Computed values

F migration along the Σ5 (310)[001] symmetric tilt grain boundary in fcc Rh by GGA-PBEsol (remark: the same calculation in r2SCAN missed its lab check) -> activation energy for diffusion along [001] (including any defect formation energy) 1.61 eV, activation energy for diffusion along [13̄0] (including any defect formation energy) 1.05 eV, change in diffusion activation energy from bulk to boundary (direction of lowest activation energy) -1.42 eV, Ea,gb(min) − Ea,bulk + ΔE_seg -2.98 eV